Calculated properties

a mean-field microkinetic model on r²SCAN+rVV10//rev-vdW-DF2 (worse than guessing on published processes) predicts that thermal ALD Ni on Ni(111), pulse sequence NiCl2 → O2 → H2 (doses: 10 Pa for 2 s then 100 Pa for 10 s then 100 Pa for 10 s, with 5 s purges) (remark: this model missed its lab check; growth may be false or begin too cold, as the functionals may put it too far downhill; self-limited growth) has a net growth per cycle (GPC) of Ni at 100 °C of 1.9 atoms/nm², a net growth per cycle (GPC) of Ni at 200 °C of 4.4 atoms/nm², a net growth per cycle (GPC) of Ni at 300 °C of 4.4 atoms/nm² and a net growth per cycle (GPC) of Ni at 400 °C of 4.1 atoms/nm².